Simulation summary

Within r²SCAN on r²SCAN+rVV10 geometries, a surface Zr atom (bonded to 6 O, and to S of the adsorbate; 1.1 Å below the adsorbate-free surface's top heavy atom) beside intact adsorbed EtSH on bare monoclinic ZrO2(-111) (coverage 0.75 per nm²) is found to have a Bader charge on Zr in the ground state of 2.62 e and a Bader charge of Zr with the core hole (hole charge included) of 2.63 e.